DFT results

With PBE, we obtain for a Ga-on-Hg substitution (Ga_Hg) (site 2 of 3) in HgS [P6_3mc] (1 in 18) a lattice constant a of 4.235 Å, a lattice constant c of 20.67 Å, a mean distance from the doped site to its 4 nearest neighbours of 2.357 Å and a change in volume per atom of -0.588 %.
Calculations on Co3Au [Pm-3m] with PBEsol yield a lattice constant a of 3.642 Å, a density of 12.85 g/cm³, a mean distance to the nearest neighbour of 2.575 Å and a shortest distance between two atoms of 2.575 Å.
With rVV10, we obtain for GeSb2Se2Te2 [R3m] a lattice constant a of 4.226 Å and a lattice constant c of 40.34 Å.
Calculations on a N-on-O substitution (N_O) (site 5 of 5) in NbVO5 [Cc] (10% N) with PBE yield a lattice constant a of 12.44 Å, a lattice constant b of 4.876 Å, a lattice constant c of 5.673 Å, a mean distance from the doped site to its 2 nearest neighbours of 1.975 Å and a change in volume per atom of 2.269 %.
Calculations on TaNbB2 [Amm2] with PBEsol yield a lattice constant a of 3.147 Å, a lattice constant b of 3.270 Å, a lattice constant c of 8.664 Å, a density of 11.01 g/cm³, a mean distance to the nearest neighbour of 2.134 Å and a shortest distance between two atoms of 1.880 Å.
With PBE, we obtain for ZrO2 [Ccce] (under +1.5% of biaxial strain in the (110) plane) a lattice constant a of 5.089 Å, a lattice constant b of 5.200 Å and a lattice constant c of 5.360 Å.
Calculations on Hg2STe [R3m] with r2SCAN yield a lattice constant a of 4.428 Å and a lattice constant c of 21.75 Å.
With rev-vdW-DF2, we obtain for a Si-on-Sb substitution (Si_Sb) in Ge2SbGaTe5 [P3m1] (1 in 4) a lattice constant a of 4.168 Å, a lattice constant c of 16.76 Å, a mean distance from the doped site to its 6 nearest neighbours of 2.953 Å and a change in volume per atom of -1.305 %.
Calculations on an Al-on-Zn substitution (Al_Zn) (site 1 of 2) in CdZn2In2O6 [R3m] (1 in 8) with PBE yield a lattice constant a of 3.481 Å, a lattice constant c of 43.65 Å, a mean distance from the doped site to its 4 nearest neighbours of 1.832 Å and a change in volume per atom of -0.701 %.
Calculations on a Zr-on-Ti substitution (Zr_Ti) (site 2 of 2) in Ti2HfCN2 [Imm2] (1 in 10) with r2SCAN yield a lattice constant a of 3.118 Å, a lattice constant b of 4.391 Å, a lattice constant c of 9.373 Å, a mean distance from the doped site to its 6 nearest neighbours of 2.245 Å and a change in volume per atom of 1.785 %.
With rev-vdW-DF2, we obtain for a Br-on-Se substitution (Br_Se) in HfReS2Se2 [P-6m2] (under +2.4% of biaxial strain in the (0001) plane (on the ordered crystal's own axes), 1 in 8) a lattice constant a of 3.525 Å, a lattice constant c of 12.32 Å, a mean distance from the doped site to its 3 nearest neighbours of 2.771 Å and a change in volume per atom of 0.513 %.
Calculations on a Pb-on-Ga substitution (Pb_Ga) in Ga3ScAl2N6 [P31m] (11.1% Pb) with PBE yield a lattice constant a of 5.683 Å, a lattice constant c of 5.226 Å, a mean distance from the doped site to its 4 nearest neighbours of 2.292 Å and a change in volume per atom of 3.232 %.